Pd₉FeMn₂ [P4/mmm], lattice parameters set to Mn₂FeNi₉ values; DFT-LDA; DOS near E_F (about ±0.4 eV) 0.932 states/eV per atom; electron spin polarization in an energy window around E_F 11.96 %; highest spin moment of any atom 3.094 Bohr magnetons
CuRh [P-6m2]; DFT-LDA; DOS near E_F (about ±0.4 eV) 1.270 states/eV per atom; highest spin moment of any atom 0.000 Bohr magnetons
Fe2Pt3 [R-3m], no spin; r²SCAN+rVV10; DOS near E_F (about ±0.4 eV) 1.410 states/eV per atom
MgGePb2N4 [Fmm2]; r²SCAN; DOS near E_F (about ±0.4 eV) 0.310 states/eV per atom
aluminium(I) iodide [C2/m]; rev-vdW-DF2; DOS near E_F (about ±0.4 eV) 0.282 states/eV per atom
IrPtCu9Al [Imm2], -4.5% biaxial strain in the (001) plane, other dimensions held; DFT-LDA; DOS near E_F (about ±0.4 eV) 0.355 states/eV per atom; strain energy per atom 73.42 meV/atom; half-trace of the in-plane stress tensor (compression negative) -24.43 GPa
Ge2Sc2Te5 [P3m1]; r²SCAN; DOS near E_F (about ±0.4 eV) 0.195 states/eV per atom
Nb2O2F3 [C2/c], +1% biaxial strain in the (001) plane; GGA-PBE (remark: doubtful); DOS near E_F (about ±0.4 eV) 0.396 states/eV per atom